Simulation summary

hydroxylated α-Al₂O₃(0001) with a bridging OH density of 15.3 nm⁻², band of the bend of OH bonded to two Al and Hf (the lower in wavenumber of 2 such; one mode per cell) at the reacting site after the step O-H* + O-Hf(OH)3* → (O)2Hf(OH)2* + H2O (earlier: HfCl4 binds at O-H and loses Cl as HCl, then H2O replaces the grafted group's Cl with OH, releasing HCl (three times)), computational cell 1.4 nm² in area
functional: r²SCAN+rVV10
remark: such values missed their lab check in r2SCAN+rVV10; the product may have lower forms
harmonic frequency ω: 882 cm-1

SiO₂(101) (α-cristobalite, 4.9 single silanols/nm²), gain peak (mostly the O-H stretch of hydrogen-bonded OH bonded to Si; the lower in wavenumber of 2 such) in the infrared difference spectrum (after less before, reacting groups only, field normal to the surface, 20 cm-1 line width) of the step Hf-O-H* + ZnEt2 → Hf-O-ZnEt* + C2H6 (earlier: HfCl4 binds at O-H and loses Cl as HCl, then H2O replaces the grafted group's Cl with OH, releasing HCl (three times)), computational cell 1.6 nm² in area
functional: r²SCAN+rVV10
remark: such values missed their lab check in r2SCAN+rVV10; the product may have lower forms
harmonic frequency ω: 2945 cm-1

HfSiO₄ (I4₁/amd, tetragonal), (Al(Si)–V(O)) defect complex, charge 0, Cs symmetry, local vibrational mode: the 2nd highest of 2, mainly a stretch of O-Al, in a phonon gap
functional: RPBE at r²SCAN's lattice
remark: its lab check passed, but had no case like this
harmonic frequency ω: 812 cm-1

amorphous InGaZnO₄ with 6.9 OH/nm², band of the symmetric Mo-O stretch of O bonded to Mo (one mode per cell) at the reacting site before the step O-MoO2Cl* + H2O → O-MoO2(OH)* + HCl (earlier: MoO2Cl2 binds at O-H and loses Cl as HCl), computational cell 1.2 nm² in area
functional: GGA-PBEsol
remark: such values missed their lab check in r2SCAN+rVV10; one small patch, and a learned potential made the glass
harmonic frequency ω: 968 cm-1

clean 2×1-reconstructed Si(001) surface, band of the bend of SiH bonded to C and two Si (mixed with the C-Si stretch of SiH2 bonded to C and Si; skeletal bend at C bonded to four Si; the highest in wavenumber of 3 such; one mode per cell) at the reacting site after the step Si2H6(g) → Si2H5* + H* (at the two atoms of one dimer (bare Si and bare C)), computational cell 2.4 nm² in area
functional: r²SCAN+rVV10
remark: the product may have lower forms
harmonic frequency ω: 826 cm-1

bare ruthenium (0001) substrate, gain peak (mostly the rock of CH3 bonded to N; the lower in wavenumber of 2 such) in the infrared difference spectrum (after less before, reacting groups only, field normal to the surface, 20 cm-1 line width) of the step Ti(NMe2)4 → Ti(NMe2)3* + NMe2*, computational cell 1.0 nm² in area
functional: r²SCAN+rVV10
remark: such values missed their lab check in r2SCAN+rVV10; the product may have lower forms
harmonic frequency ω: 1135 cm-1

wurtzite GaN (P63mc), Al on Ga's site next to Si on Ga's site, charge +1, Cs symmetry, local vibrational mode: the 2nd highest of 9 found about its light atoms, mainly a stretch of N-Si
functional: PBEsol at r²SCAN's lattice
remark: further local modes may be missing; may lie within the host's longitudinal optical band
harmonic frequency ω: 756 cm-1

hafnium oxide (HfO₂) (Pca2₁, orthorhombic), (Hᵢ–Oᵢ) defect complex, charge -3, C1 symmetry, local vibrational mode: the 2nd highest of 4
functional: r²SCAN
harmonic frequency ω: 1296 cm-1
vibrational wavenumber in the harmonic approximation using a cell with 96 sites and a single k point: 1300 cm-1
harmonic frequency with the defect's H replaced by D: 936 cm-1

aluminum nitride (AlN), Alᵢ, charge +3, Cs symmetry, local vibrational mode: the highest of 2, mostly of atoms other than the defect's Al
functional: RPBE at r²SCAN's lattice
remark: may lie within the host's longitudinal optical band
harmonic frequency ω: 911 cm-1

bare copper (110) substrate, band of the rock of CH3 bonded to N (mixed with the antisymmetric N-C stretch of CH3 bonded to N; the 4th highest in wavenumber of 4 such; one mode per cell) at the reacting site after the step SiMe3(NMe2) → SiMe3* + NMe2*, computational cell 1.1 nm² in area
functional: rev-vdW-DF2
remark: such values missed their lab check in r2SCAN+rVV10; the product may have lower forms
harmonic frequency ω: 1012 cm-1

2H-MoS2 (P63/mmc), O on S's site next to P on S's site, 2H polytype, at the measured lattice, charge -1, C3v symmetry, local vibrational mode: the 3rd highest of 3, mostly of atoms other than the defect's O and P, in a phonon gap
functional: GGA-PBEsol
remark: its lab check passed, but had no case like this
harmonic frequency ω: 242 cm-1

β-Si₃N₄(10-10) with NH₂ and NH coverages of 4.5 and 4.5 nm⁻², band of the antisymmetric C-H stretch of CH3 bonded to Si (6 modes per cell) at the reacting site after the step N-H* + SiMe3(NMe2) → N-SiMe3* + HNMe2, computational cell 1.3 nm² in area
functional: HSE06-D3(BJ)
remark: such values missed their lab check in r2SCAN+rVV10; the product may have lower forms
intensity-weighted band centre (harmonic): 3123 cm-1

cubic In₂O₃, (N(O)–Zn(In)) defect complex, charge +2, C1 symmetry, local vibrational mode: the only one, mainly a stretch of O-N
functional: RPBE at r²SCAN's lattice
remark: its lab check passed, but had no case like this
harmonic frequency ω: 1343 cm-1

Ge(100)-(2×1), with one SH and one H on each dimer, and every SH on the same side of the row, band of the Ge-S stretch of SH bonded to Ge (2 modes per cell) at the reacting site before the step S-H* + HfCl4 → S-HfCl3* + HCl, 1.3 nm² cell
functional: r²SCAN+rVV10
intensity-weighted band centre (harmonic): 376 cm-1
harmonic frequency with H replaced by D: 367 cm-1

bare tungsten (110) substrate, band of the C-C stretch of CH3 bonded to C (mixed with the wag of CH2 bonded to C and Ru; rock of CH2 bonded to C and Ru; the higher in wavenumber of 2 such; one mode per cell) at the reacting site after the step Ru(dmbd)(CO)3 → Ru(dmbd)(CO)2* + CO* (dmbd = 2,3-dimethylbutadiene), computational cell 1.1 nm² in area
functional: r²SCAN+rVV10
remark: such values missed their lab check in r2SCAN+rVV10; the product may have lower forms
harmonic frequency ω: 905 cm-1

bare iridium (111) substrate, band of the O-H stretch of weakly hydrogen-bonded OH bonded to two Ir (one mode per cell) at the reacting site after the step H2O → OH* + H* (H2O dissociates at a bond to H), computational cell 1.0 nm² in area
functional: rev-vdW-DF2
remark: such values missed their lab check in r2SCAN+rVV10; the product may have lower forms
harmonic frequency ω: 3461 cm-1